RPBE + Boltzmann transport run on AuCu3-type YSn3 in Pm-3m (remark: the same calculation in r2SCAN missed its lab check; the phonons aren't converged) finished: phonon-limited resistivity at 295 K = 26.0 μΩ cm, phonon-limited resistivity at 373 K = 33.0 μΩ cm
PBEsol + Boltzmann transport run on bcc Ta finished: phonon-limited resistivity at 295 K = 12.1 μΩ cm, phonon-limited resistivity at 373 K = 15.5 μΩ cm